DFT results

Cd2Mg2SSe3 in P3m1 by LAK → average volume per atom 27.5 Å³/atom
HfTa3Cr8 in #115 by PET-OMat-S (machine-learned potential) → average volume per atom 14.1 Å³/atom
L12 TiPd3 in #221, +1.5% biaxial strain in the (111) plane by SevenNet-l3i5 (machine-learned potential) → energy relative to the unstrained structure 5.311 meV/atom, half-trace of the in-plane stress tensor (compression negative) 3.602 GPa
MgGa2Te2Se2 in #5 by DFT (PBEsol) → E_f -0.59 eV atom⁻¹
ordered SnZnSe1.5Te0.5 in #8 by PET-OMAD-S (machine-learned potential) (remark: without LO-TO splitting) → ω_max(Γ) 214 cm^-1
Sc2PtO2 in #139 by WC → E_f -2.67 eV atom⁻¹
ordered Mg0.5Cd0.5SiSb2 in #82 by HSE06 hybrid DFT (remark: doubtful: it includes the strain energy of another functional's geometry) → E_f -0.06 eV atom⁻¹
Cu2CdGeSe2Te2 in #42 by optPBE-vdW → E_f -0.24 eV atom⁻¹